ReAg2Cl6 in R-3, #148, ultrathin sheet, 1L | DFT-PBE | electron affinity 5.39 eV